First-principles data

Formula & Space group & System & Method & Remark & Result \\
\hline
BaHBr$_{2}$ & P2/m & neutral Va$_{\mathrm{Br}}$ center (14-fold site), simulation box of 32 atoms & SOGGA & - & net spin moment of the cell 1 μB; largest spin moment on one atom 0.022 μB \\
beta-CuCNS & P6$_{3}$mc & Ta$_{\mathrm{Cu}}$ center, 1 in every 8 substituted & r2SCAN & - & net spin moment of the cell 2 μB \\
Ba$_{2}$CN$_{2}$Br$_{2}$ & C2/m & Te$_{\mathrm{Br}}$ center, 1 in every 8 substituted & TM & - & net spin moment of the cell 1 μB; largest spin moment on one atom 0.394 μB \\
ordered MgSe$_{0.5}$Te$_{0.5}$ & R$\bar{3}$m & neutral Mg$_{\mathrm{i}}$ center, simulation box of 52 atoms & r2SCAN+rVV10 & doubtful: the moment doesn't fit the electron count, so bands are partly filled on this k-mesh & net spin moment of the cell 1 μB; largest spin moment on one atom 0.029 μB \\
ScMn$_{6}$Sn$_{6}$ & P6/mmm & In$_{\mathrm{Sn}}$ center (site 3 of 3), 1 in every 18 substituted & PBEsol & - & net spin moment of the cell 37.55 μB; largest spin moment on one atom 2.288 μB \\
θ-Al2O3 & C2/m & Er substituting for Al (4-fold site), 1 in 24 & PBEsol & - & net spin moment of the cell 3 μB; largest spin moment on one atom 2.862 μB \\
Sr$_{2}$CdO$_{3}$ & Immm & neutral F$_{\mathrm{i}}$ center, simulation box of 30 atoms & r2SCAN & - & net spin moment of the cell 1 μB; largest spin moment on one atom 0.393 μB \\
MgZnSiO4 & C2/m & neutral Si vacancy, 28-atom cell & LDA & - & net spin moment of the cell 4 μB; largest spin moment on one atom 0.813 μB \\
Al$_{7}$P$_{6}$As & Imm2 & Mg$_{\mathrm{Al}}$ center (site 1 of 4), 1 in every 14 substituted & PBEsol & doubtful: the moment doesn't fit the electron count, so bands are partly filled on this k-mesh & net spin moment of the cell 0.627 μB; largest spin moment on one atom 0.079 μB \\
CsB$_{3}$H$_{3}$ & Fm$\bar{3}$m & Si$_{\mathrm{B}}$ center, 1 in every 24 substituted & TM & - & net spin moment of the cell 0.993 μB; largest spin moment on one atom 0.069 μB \\
NaK2SbCl6 & R3 & V_K^{0} (site 1 of 2), 30-atom simulation cell & r2SCAN & - & net spin moment of the cell 1 μB; largest spin moment on one atom 0.211 μB \\
WMoS$_{2}$Se$_{2}$ & P$\bar{6}$m2 & vanadium dopant on a tungsten site (next to 6 S), 1 in every 6 substituted & r2SCAN & doubtful & net spin moment of the cell 0.267 μB; largest spin moment on one atom 0.227 μB \\
Y$_{4}$Al$_{4}$O$_{11}$ & Pm & Zr$_{\mathrm{Y}}$ center (site 1 of 4), 1 in every 8 substituted & r2SCAN+D3(BJ) & - & net spin moment of the cell 1 μB; largest spin moment on one atom 0.525 μB \\
Mg$_{3}$ZnSn$_{2}$O$_{8}$ & Imm2 & neutral Zn$_{\mathrm{Sn}}$ center, simulation box of 28 atoms & r2SCAN+D3(BJ)-ATM & - & net spin moment of the cell 2 μB; largest spin moment on one atom 0.328 μB \\
GaS & R-3m & V substituting for S, 7.14% V & r2SCAN+D3(BJ)-ATM & - & net spin moment of the cell 5 μB; largest spin moment on one atom 3.233 μB \\
hexagonal BaTiO$_{3}$ & - & Cu$_{\mathrm{Ti}}$ center (site 1 of 2), 1 in every 6 substituted & WC & doubtful: the moment doesn't fit the electron count, so bands are partly filled on this k-mesh & net spin moment of the cell 1.116 μB; largest spin moment on one atom 0.631 μB \\